Simulation summary

At the rev-vdW-DF2//r2SCAN+rVV10 level, the reaction HfCl* + F* + SiCl4(g) → HfCl2* + SiFCl3(g) at a top Hf atom (originally bonded to 5 F and 1 O) on a-HfO₂ surface, F surface density 6.7 nm⁻² (cell area 1.19 nm²) (remark: not checked against measurements; a state may be metastable; one patch of a glass that a learned potential made; the surface is metastable, as it has a lower form) shows an energy of reaction for ligand uptake of -0.22 eV.
According to rev-vdW-DF2//r2SCAN+rVV10, the reaction Al* + F* + SiBr4(g) → AlBr* + SiFBr3(g) at a top Al atom (originally bonded to 2 O and 2 F) on a-Al₂O₃ surface, F surface density 7.2 nm⁻² (cell area 1.11 nm²) (remark: not checked against measurements; one patch of a glass that a learned potential made; the surface is metastable, as it has a lower form) has an energy of reaction for ligand uptake of -0.22 eV.
At the rev-vdW-DF2//r2SCAN+rVV10 level, the reaction AlH2* + F* + H2(g) → AlH3* + HF(g) at a top Al atom (originally bonded to 5 F) on (11-20) face of alpha-AlF₃ (cell area 1.39 nm²) (remark: not checked against measurements; a state may be metastable) shows an energy of reaction for ligand uptake of 2.14 eV.